First-principles data

Task: estimate the GGA-PBEsol result for Cd4Sn2Se3S5 in #6.
Answer: conduction-band effective mass 0.17 m0

Q: What does r²SCAN give for SnSi3O8 in #115?
A: The conduction-band effective mass is 0.75 m0.

Task: estimate the GGA-PBEsol result for Cu2ZnGa2Se3S2 in #8 (remark: doubtful: the gap is so narrow that the bands may be inverted).
Answer: conduction-band effective mass 0.07 m0

Task: estimate the mTASK result for a nanosheet of Hf2SSe3 in #31 (1L).
Answer: conduction-band effective mass 0.39 m0

Task: estimate the GGA-PBEsol result for Ga2PAs in #26.
Answer: conduction-band effective mass 0.15 m0

Task: estimate the r2SCAN+D3(BJ) result for a nanosheet of ZrPt4S5Se5 in #8 (thickness of 2 layers).
Answer: conduction-band effective mass 0.75 m0

Task: estimate the LAK result for KBaSb in #216 (remark: doubtful).
Answer: conduction-band effective mass 1.42 m0

Q: What does rev-vdW-DF2 give for a nanosheet of WMoSSe3 in #11 (thickness of 2 layers)?
A: The conduction-band effective mass is 0.81 m0.

Q: What does r2SCAN+rVV10 give for a nanosheet of La2PbI2 in #164 (thickness of 3 layers)?
A: The conduction-band effective mass is 0.28 m0.

Q: What does GGA-PBEsol give for Si2GeO6 in Ima2?
A: The conduction-band effective mass is 0.54 m0.

Q: What does GLLB-SC give for SrMg5Se5S in #8?
A: The conduction-band effective mass is 0.21 m0.

Q: What does r²SCAN give for Cd4ZnS3Se2 in Cm?
A: The conduction-band effective mass is 0.13 m0.